We ran HSE06 on Pt2Mo3 [P63/mmc] and found that its electronic DOS in a window of about ±0.2 eV centered on the Fermi energy is 0.937 states/eV per atom.

We ran PBEsol on Fe4Co2PtNi3 [Amm2] (at 12 GPa) and found that its electronic DOS in a window of about ±0.2 eV centered on the Fermi energy is 0.848 states/eV per atom, its spin polarization near the Fermi level is -23.11 % and its highest spin moment of any atom is 2.583 μ_B.

When PdPtGeSi [P4mm] is calculated with LDA, the electronic DOS in a window of about ±0.2 eV centered on the Fermi energy is 0.170 states/eV per atom, the Fermi velocity averaged over the Fermi surface is 8.126 10⁵ m/s, the shear modulus (VRH average) is 64.60 GPa, the Young's modulus E in the Hill approximation is 172.3 GPa, the C11 is 199.2 GPa and the C12 is 159.2 GPa.

When ZrNbO4 [R-3m] (+2% uniaxial strain along [0001], other dimensions held) is calculated with WC, the electronic DOS in a window of about ±0.2 eV centered on the Fermi energy is 1.063 states/eV per atom.

In experiments on NiCo (Fm-3m), the ordered moment is 1.8 μB (for Co, neutron diffraction). We ran HSE12 on NiCo [Pmma] and found that its electronic DOS in a window of about ±0.2 eV centered on the Fermi energy is 0.378 states/eV per atom, its spin polarization near the Fermi level is -50.49 % and its highest spin moment of any atom is 2.204 μ_B.

We ran r2SCAN on SnW4V4 [Imm2] (at p = 8 GPa) and found that its electronic DOS in a window of about ±0.2 eV centered on the Fermi energy is 0.906 states/eV per atom.

We ran SCAN on Hf2Cr2C3 [R3m] (remark: doubtful: the average over energy may be far from the value at the Fermi level itself, and can even change the other way) and found that its electronic DOS in a window of about ±0.2 eV centered on the Fermi energy is 0.245 states/eV per atom.

When Au6MnTa [C2/m] is calculated with HSEsol, the electronic DOS in a window of about ±0.2 eV centered on the Fermi energy is 0.300 states/eV per atom, the spin polarization near the Fermi level is -11.55 % and the highest spin moment of any atom is 4.564 μ_B.

We ran SCAN on CuCoY4S2 [Amm2] ((001) in-plane biaxial strain of +3%) and found that its electronic DOS in a window of about ±0.2 eV centered on the Fermi energy is 0.632 states/eV per atom.

We ran WC on InZn2La4 [R-3m] and found that its electronic DOS in a window of about ±0.2 eV centered on the Fermi energy is 1.149 states/eV per atom.

When Ga2Au2HfMg2 [R-3m] is calculated with PBEsol, the electronic DOS in a window of about ±0.2 eV centered on the Fermi energy is 0.380 states/eV per atom.

We ran mTASK on Co5Ti [F-43m] (remark: doubtful) and found that its electronic DOS in a window of about ±0.2 eV centered on the Fermi energy is 0.916 states/eV per atom, its spin polarization near the Fermi level is -50.28 % and its highest spin moment of any atom is 2.038 μ_B.

When AuIrBa2 [R3m] (+2.4% biaxial strain parallel to (0001), zero out-of-plane strain) is calculated with LDA (remark: doubtful: the average over energy may be far from the value at the Fermi level itself, and can even change the other way), the electronic DOS in a window of about ±0.2 eV centered on the Fermi energy is 0.749 states/eV per atom.

We ran rVV10 on Ti2TaS2Se4 [Cm] ((001) in-plane biaxial strain of -1%) and found that its electronic DOS in a window of about ±0.2 eV centered on the Fermi energy is 0.462 states/eV per atom, its strain energy is 1.804 meV per atom and its ⟨σ_∥⟩ (tension positive) is -1.379 GPa.

We ran HSE12 on PdFe2 [P-3m1] (with the lattice vectors of Fe2Ni) and found that its electronic DOS in a window of about ±0.2 eV centered on the Fermi energy is 0.318 states/eV per atom, its spin polarization near the Fermi level is -24.39 % and its highest spin moment of any atom is 3.428 μ_B.

We ran PBEsol on Al4Pt3 [R-3m] and found that its electronic DOS in a window of about ±0.2 eV centered on the Fermi energy is 0.367 states/eV per atom.